Simulation summary

sodium palladium oxide Na2Pd3O4 in Immm, ε_[001] = -2%, uniaxial by DFT (r2SCAN) -> calculated smallest direct gap 0.600 eV
lithium calcium selenide Li2CaSe2 in P-3m1 by DFT (PBEsol) -> bulk modulus 43 GPa
Ta3MoO6 in R3 by PET-OMat-S (machine-learned potential) -> volume 11.7 Å³ per atom
thallium lithium yttrium iodide Tl2LiYI6 in Fm-3m by WC (remark: doubtful) -> hole mass (harmonic mean over directions) 0.846 m_e
CdZn3Se2Te2 in R3m, +2.25% uniaxial strain along [11-20] by hybrid DFT (HSE06) -> mean transverse strain -0.647 %
BiO2 (bismuth tetroxide) in C2/c, ε_[001] = +1%, uniaxial by PET-MAD-S 1.6 (machine-learned potential) -> energy relative to the unstrained cell 0.481 meV/atom, uniaxial stress, positive in tension 1.046 GPa
CaScGa intermetallic in P63/mmc by DFT (PBEsol) -> density of states within about 0.2 eV of the Fermi level 0.267 states/eV per atom
ordered Ga0.5In0.5S in R-3m by hybrid DFT (HSE06) -> volume 21.0 Å³ per atom
OsTeSe in Pmn21 by r²SCAN50 -> calculated smallest direct gap 3.764 eV
ordered Cd0.25Zn0.75S0.5Se0.5 in Amm2, using the MgZn3S2Se2 cell parameters by GW (G₀W₀@r²SCAN) -> calculated smallest direct gap 2.492 eV
B3PAsSb in P3m1, -1.5% equibiaxial strain in (0001) by PET-MAD-S 1.6 (machine-learned potential) -> lowest optical phonon at the zone centre (negative if imaginary) 101.3 cm⁻¹, mean lattice thermal conductivity at 300 K 215.5 W/(m K), lattice thermal conductivity across the c axis at 300 K 269.7 W/(m K), lattice thermal conductivity along the c axis at 300 K 107.3 W/(m K), mean lattice thermal conductivity at 300 K with a single isotope of each element 252.2 W/(m K)
Mg3Zn3S2Te4 in P3m1, on the lattice of Cd3Zn3S2Te4 by hybrid DFT (HSE06) -> calculated smallest direct gap 1.412 eV